Computed values

Compound	Space group	Case	Theory	Cubic force at classical thermal amplitudes (% of harmonic)	Four-phonon percentage of the total scattering rate of heat-carrying phonons	Tunnelling contribution as a percentage of thermal conductivity
magnesium hafnate	R-3, no. 148	absolute temperature 600 K	r2SCAN	20	8	12